Task: estimate the r²SCAN result for an interstitial platinum atom in alpha-Al2O3 (space group No. 167) (total spin moment of 1 μB in the -1 charge state and 0 μB in the -2 charge state, with a metastable structure in the -2 charge state) (remark: one charge is never the lowest (negative U); such values missed their lab check).
Answer: energy released on relaxing charge state -1 from the equilibrium geometry of charge state -2 to its own 1.35 eV, Huang–Rhys S of the final charge state -1 after a vertical transition at the geometry of charge state -2 39, effective phonon frequency ħΩ for charge state -1 in the -1/-2 configuration coordinate diagram 27 meV, energy released on relaxing charge state -2 from the equilibrium geometry of charge state -1 to its own 1.55 eV, Huang–Rhys S of the final charge state -2 after a vertical transition at the geometry of charge state -1 30 and effective phonon frequency ħΩ for charge state -2 in the -1/-2 configuration coordinate diagram 43 meV

Task: estimate the DD-r2SCAN result for a substitutional tellurium impurity neighboring a substitutional bismuth impurity in Si (total magnetic moment 1 μB for q = +2 and 0 μB for q = +1) (remark: one charge is never the lowest (negative U); it has rearranged away from the named sites; the pair isn't bound at some charges; such values missed their lab check).
Answer: energy released on relaxing charge state +2 from the equilibrium geometry of charge state +1 to its own 0.39 eV, Huang–Rhys S of the final charge state +2 after a vertical transition at the geometry of charge state +1 59, effective phonon frequency ħΩ for charge state +2 in the +2/+1 configuration coordinate diagram 7 meV, energy released on relaxing charge state +1 from the equilibrium geometry of charge state +2 to its own 0.44 eV, Huang–Rhys S of the final charge state +1 after a vertical transition at the geometry of charge state +2 48 and effective phonon frequency ħΩ for charge state +1 in the +2/+1 configuration coordinate diagram 9 meV

Q: What does r²SCAN give for a manganese substitutional on hafnium in zircon-type HfSiO4 (total magnetic moment 4 μB for q = +1 and 3 μB for q = 0) (remark: the spin is unsure; from an extrapolated curve; such values missed their lab check)?
A: The energy released on relaxing charge state +1 from the equilibrium geometry of charge state 0 to its own is 0.55 eV and the Huang–Rhys S of the final charge state +1 after a vertical transition at the geometry of charge state 0 is 12.

Q: What does DD-r2SCAN give for an interstitial fluorine atom neighboring an interstitial fluorine atom in monoclinic InGaZnO4 (space group No. 10) (ordered cation arrangement, net magnetization 0 μB (q = 0), 1 μB (q = -1), local-minimum rather than ground-state structure for q = 0) (remark: a lower electronic state was found; it has rearranged away from the named sites; one charge is never the lowest (negative U); from an extrapolated curve; such values missed their lab check)?
A: The energy released on relaxing charge state -1 from the equilibrium geometry of charge state 0 to its own is 6.53 eV.